Experimentally, La2O3 (trigonal, P-3m1) has a formation enthalpy of -1793 kJ/mol. When lanthanum sesquioxide in P6/mmm (initialized in the P321 phase) is calculated with PBE, the energy of formation is -3.24 eV per atom.

We ran PBE on Mg2ZnS3 in P-3m1 and found that its theoretical band gap is 1.57 eV.